First-principles data

Within LDA, a S_{Sb} center (site 2 of 2) in ordered GaP0.5Sb0.5 [P3m1] (1 of 8 replaced) (remark: doubtful) is found to have a substitutional energy of -0.64 eV.